Stillinger-Weber (force field) run on open-framework elemental silicon (Si24), [010]–[100] shear strain: +2.25% finished: strain energy = 1.314 meV per atom, shear stress = 0.840 GPa
PET-OMAD-S (machine-learned potential) run on Mg₄Sn₃ (Immm), [100]–[010] shear strain: +1.8% finished: strain energy = 0.298 meV per atom, shear stress = 0.229 GPa
r²SCAN run on cubic titanium(IV) sulfide (Fd-3m), (110) plane strained biaxially by -2% finished: strain energy = 6.541 meV per atom, mean in-plane stress σ∥ (positive = tensile) = -2.500 GPa
MACE-MPA-0 (machine-learned potential) run on Ti₃Rh₂Cu₂Al (Pmm2), (001) plane strained biaxially by +0.8% finished: strain energy = 0.743 meV per atom, mean in-plane stress σ∥ (positive = tensile) = 1.019 GPa
SevenNet-0 (machine-learned potential) run on Ti₅RuFe₄ (P4/mmm), +2.4% strain along [110], no Poisson relaxation finished: strain energy = 4.880 meV per atom, uniaxial stress (tension positive) = 4.577 GPa
SevenNet-0 (machine-learned potential) run on Ba₅ZnCd₅ (Amm2), +2% (001) biaxial strain, out-of-plane dimension fixed finished: strain energy = 3.889 meV per atom, mean in-plane stress σ∥ (positive = tensile) = 0.777 GPa
GGA-PBEsol run on wurtzite InN (P63mc), +4.5% shear strain between [11-20] and [1-100] finished: strain energy = 5.211 meV per atom, shear stress = 2.419 GPa
PET-OMAD-S+D3(BJ) (machine-learned potential) run on TiSnPtS₆ (R3), (0001) plane strained biaxially by +2% (remark: doubtful: it relaxed to a cell whose proportions differ from the given one's by over 8%) finished: strain energy = 5.811 meV per atom, mean in-plane stress σ∥ (positive = tensile) = 2.494 GPa
GGA-PBEsol run on HTT La₂NiO₄, [100]–[001] shear strain: +5.4% (remark: not the ground state; doubtful) finished: strain energy = 7.619 meV per atom, shear stress = 3.510 GPa
SevenNet-0+D3(BJ) (machine-learned potential) run on ordered In₀.₅Ga₀.₅BAs₂ (P1), +1.5% (001) biaxial strain, out-of-plane dimension fixed finished: strain energy = 4.563 meV per atom, mean in-plane stress σ∥ (positive = tensile) = 2.509 GPa
GGA-PBEsol run on BaAl₂ZrO₆ (P2₁/c), (001) plane strained biaxially by +1.2% finished: strain energy = 1.920 meV per atom, mean in-plane stress σ∥ (positive = tensile) = 2.052 GPa
WC run on ordered Hf₀.₅Ti₀.₅GeO₄ (I-4), (001) plane strained biaxially by -0.8% finished: strain energy = 2.065 meV per atom, mean in-plane stress σ∥ (positive = tensile) = -4.102 GPa